First-principles data

Q: What does r2SCAN on HSE06 geometries give for a Cl(O)-v(O) pair in monoclinic ZrO2 (No. 14) (charge +2, spin 1/2, on the O site with 3 Zr at a mean 2.09 Å and the O site with 3 Zr at a mean 2.09 Å, about C1 symmetry, nucleus: Zr with 6 O at 2.03 to 2.29 Å and 1 Cl at 2.55 Å, 6.07 Å from the atom with the most spin) (remark: hardly checked against measurements for such a metal; much of the isotropic part may be the PAW potential's error; the isotropic part is numerically unsure by about 3 MHz; the orbital term is left out, and may be large; the isotropic part lacks core polarization; in a test radical the isotropic part was over 25% off the all-electron value)?
A: The ⁹¹Zr Fermi contact term A_iso is -11.1 MHz.